| Crystal | Space group | Functional | ρ<sub>calc</sub> [g/cm^3] | E<sub>compound</sub> − E<sub>competing</sub> phases [meV per atom] | Crystal binding energy relative to isolated atoms [eV per atom] | Electronic density of states at the Fermi level N(E<sub>F</sub>) [per eV per atom] | measured |
|---|---|---|---|---|---|---|---|
| iron ditelluride | Pa-3, No. 205 | r²SCAN | 6.96 | 46 | 3.11 | 0.43 | FeTe2 (Pnnm): cohesive energy 3.02 eV per atom (atomization enthalpy at 298 K, from formation enthalpy); FeTe2 (frohbergite, Pnnm): density 8.067 g/cm³ (calculated from X-ray cell) |